DFT results

RPBE ΔSCF on r2SCAN+rVV10 geometries gives an S atom (in FS; bonded to F, and to 2 Ti of the surface) of reacted SF4 (split into FS (on Ti) and 3 × F (on Ti)) on bare TiN(100) (coverage 0.86 per nm²) (remark: its lab check passed, but had no case like this; other products may be lower) a core-level S 2p3/2 binding energy (from the Fermi level, calibrated to one measured line) of 162.66 eV.